{"formula": "B3NPAs", "sg": "Cm", "case": "neutral B-on-As antisite, 24-atom cell", "xc": "WC", "density of states within about 0.4 eV of the Fermi level [states/eV per atom]": 0.100}
{"formula": "Rb2PtH4", "sg": "P4_2/mnm", "xc": "PBEsol", "theoretical widest gap near the Fermi level [eV]": 3.357, "theoretical gap between filled and empty levels [eV]": 3.357}